DFT results

ωB97X-D3(BJ) gives gaseous Cu(PMe3)⁺ (singlet, cation of: (trimethylphosphine)copper) a Hirshfeld charge on Cu of 0.51 e and a Hirshfeld charge on the trimethylphosphine ligand of 0.49 e.